First-principles data

- tetragonal Ag₉InSnSb (space group P4mm), uniaxial [110] strain of +2.4%, laterally clamped: GGA-PBEsol density of states within about 0.4 eV of the Fermi level 0.316 states/eV per atom
- Sr2BN2Br (space group R-3m): GGA-PBEsol lowest optical phonon at the zone centre (negative if imaginary) 52.61 cm⁻¹, mean electronic relative permittivity 3.687, long-wavelength refractive index (mean over directions) 1.920, birefringence (extraordinary less ordinary index) 0.088